Calculations on Sr$_{2}$TaNO$_{3}$ (space group No. 71) (at 4 GPa) with PET-MAD-S 1.6 (machine-learned potential) yield a volume of 14.3 Å³/atom.

Calculations on Cs2PbCl2At2 (space group I4/mmm) with HSE yield a mean electron effective mass of 0.33 m_e.

Calculations on Hf$_{4}$MgN$_{2}$S (space group No. 187) with AM05 (remark: doubtful: it includes the strain energy of another functional's geometry) yield a formation energy of -1.41 eV/atom.

Calculations on HfSn$_{3}$S$_{6}$Se$_{2}$ (space group No. 156) with PET-OMAD-S+D3(BJ) (machine-learned potential) yield a shear modulus (Hill average) of 26.21 GPa, a Young's modulus (Hill average) of 65.65 GPa, an elastic constant C11 of 128.5 GPa, an elastic constant C12 of 37.92 GPa, an elastic constant C13 of 20.41 GPa and an elastic constant C33 of 43.77 GPa.